DD-RSH-CAM with spin-orbit coupling gives BiInS3 (space group No. 11) a computed lowest direct band-to-band transition energy minus band gap in DD-RSH-CAM of 0.13 eV.
HSE06 predicts that Li2MgGeTe4 (space group No. 121) has a computed bandgap of 1.66 eV.